First-principles data

Formula	Symmetry	Case	Method	Remark	Volume [Å³/atom]
TaNb2W4Al	P4/mmm	+3.6% biaxial strain in the (110) plane	PET-MAD-S 1.6 (machine-learned potential)	-	17
Co2Ni2Ru	No. 166	-	PET-OMat-S (machine-learned potential)	not the ground state	12